Computed values

Within hybrid DFT (HSE06), chalcopyrite ZnSiAs2 in I-42d is found to have a lattice thermal conductivity in its best direction at 300 K by the Boltzmann equation in HSE06 of 21.24 W/(m K).